Simulation summary

compound & space group & functional & formation energy [eV/atom] \\
\hline
RaPd$_2$P$_2$ & I4/mmm, no. 139 & DFT (r2SCAN) & -0.8 \\